At the r²SCAN level, a (110) slab of RbNbS3 (Cmc21) shows a specific surface energy of 0.11 J m-2.